First-principles data

tetragonal ordered GaSb<sub>0.25</sub>As<sub>0.5</sub>P<sub>0.25</sub> (P-42m); HSE06@PBE; calculated direct band gap 0.815 eV
tetragonal KInClBr (P4mm); GGA-PBEsol; cell volume per atom 28.1 Å^3/atom